* orthorhombic zirconium titanium tantalum silicide ZrTiTa2Si2 [Amm2], under 3 GPa: PBE DOS within ~0.2 eV of E_F 0.842 states/eV per atom